DFT results

According to r²SCAN+D3(BJ)-ATM, LaAs5 (P21/m) has a theoretical electronic gap between occupied and empty levels of 0.053 eV.
At the optPBE-vdW level, Au substituting for Cu in stannite Cu2HgSnSe4 (I-42m) (1 in 8) shows a theoretical electronic gap between occupied and empty levels of 0.000 eV.
According to HSE06, a neutral missing Si atom (site 1 of 5) in ordered Sn0.0625Si0.4375Ge0.5 (Pmm2) (periodic cell with 32 atoms) has a theoretical electronic gap between occupied and empty levels of 0.000 eV, a M_tot per cell of 0.000 Bohr magnetons and a maximum site-projected spin moment of 0.000 Bohr magnetons.
At the WC level, a Se substitutional on P (site 4 of 4) in ordered In0.4Ga0.6P0.8Sb0.2 (Cm) (1 out of 12) shows a theoretical electronic gap between occupied and empty levels of 0.000 eV.
At the LDA level, a W substitutional on Cd in Cu2CdSnTe4 (copper cadmium tin telluride) (I-42m) (1 out of 4) shows a theoretical electronic gap between occupied and empty levels of 0.000 eV.
At the LDA level, ordered Cd0.75Hg0.25Se (Pmn2_1) shows a theoretical electronic gap between occupied and empty levels of 0.000 eV.
According to GGA-PBEsol, a Si substitutional on As (site 4 of 4) in Ga7PAs4Sb2 (Imm2) (1 out of 8) (remark: doubtful: it relaxed to a cell whose proportions differ from the given one's by over 8%) has a theoretical electronic gap between occupied and empty levels of 0.000 eV.
At the SCAN0 level, a neutral missing Lu atom in LuScZrO5 (lutetium scandium zirconium oxide) (Cmc2_1) (periodic cell with 32 atoms) shows a theoretical electronic gap between occupied and empty levels of 3.169 eV, a M_tot per cell of 3 Bohr magnetons and a maximum site-projected spin moment of 0.737 Bohr magnetons.
According to LDA, P substituting for O (next to 4 Sc) in ScO2 (C2/m) (1 in 16) has a theoretical electronic gap between occupied and empty levels of 0.390 eV.
At the r²SCAN+rVV10 level, a Bi substitutional on Te (next to 3 Ti) in a sheet of ordered Zr0.25Ti0.75Te2 (1 out of 24) shows a theoretical electronic gap between occupied and empty levels of 0.000 eV.
According to HSE06, V3Ga2C (vanadium gallium carbide) (P4_132) has a theoretical electronic gap between occupied and empty levels of 0.000 eV.
At the DD-RSH-CAM level, Zn substituting for Al in AgAlSSe (I212121) (1 in 8) shows a theoretical electronic gap between occupied and empty levels of 0.000 eV.
At the r²SCAN level, In2NP (Pmm2) shows a theoretical electronic gap between occupied and empty levels of 0.000 eV.
At the N12 level, a P substitutional on O (next to 3 Sn) in Mn2Sn3O8 (manganese tin oxide) (C2/m) (1 out of 16) shows a theoretical electronic gap between occupied and empty levels of 0.055 eV.
According to DD-RSH-CAM, a neutral Cr interstitial in RbScCr2O8 (rubidium scandium chromium oxide) (C2/m) (periodic cell with 36 atoms) has a theoretical electronic gap between occupied and empty levels of 4.559 eV, a M_tot per cell of 6 Bohr magnetons and a maximum site-projected spin moment of 2.644 Bohr magnetons.
At the HSE06 level, Ca3C3Cl2 (Cmcm) shows a theoretical electronic gap between occupied and empty levels of 2.021 eV.
At the MN15-L level, As substituting for O in Li2O (Fm-3m) (1 in 16) shows a theoretical electronic gap between occupied and empty levels of 0.000 eV.
According to GGA-PBEsol, the Zr-Au-Al compound Zr3Au2Al (I4_1/amd) has a theoretical electronic gap between occupied and empty levels of 0.000 eV.
At the LDA level, a Fe substitutional on Pt in ZrPtS3Te (P3m1) (1 out of 4) (remark: doubtful: the moment doesn't fit the electron count, so bands are partly filled on this k-mesh) shows a theoretical electronic gap between occupied and empty levels of 0.000 eV.
According to HSE06, Ga2AlNP2 (P3m1) has a theoretical electronic gap between occupied and empty levels of 0.000 eV.
At the LDA level, Ga3NAs2 (C2221) shows a theoretical electronic gap between occupied and empty levels of 0.198 eV.
At the r²SCAN+rVV10 level, a Cl substitutional on S (site 7 of 8) in TiSn3S8 (titanium tin sulfide) (P3m1) (1 out of 24) shows a theoretical electronic gap between occupied and empty levels of 0.000 eV.
At the r²SCAN+D3(BJ)-ATM level, a N substitutional on Ge (site 1 of 6) in ordered Sn0.2Ge0.6Si0.2 (Cm) (1 out of 18) shows a theoretical electronic gap between occupied and empty levels of 0.000 eV.
At the vdW-DF2 level, an Ir substitutional on Ge in zirconium germanate (C2/c) (1 out of 4) shows a theoretical electronic gap between occupied and empty levels of 0.209 eV.